Computed values

## cubic Cu3 O12 Si4 Sr1 (Im-3)
PBEsol results
transverse speed of sound in a polycrystal: 5.446 km/s
elastic Debye temperature: 878.0 K

## IrAl5 (P4/mmm)
HSE06 results
calculated band gap: 0.00 eV

## monoclinic Hf1 Pt2 S8 Sn1 (C2/m)
PBEsol results
remark: doubtful
hole mass (harmonic mean over directions): 0.869 m_e

## tetragonal ordered Hg0.2Mg0.8S (I-4), +1.5% uniaxial strain along [110]
PBEsol results
volume: 23.1 Å³/atom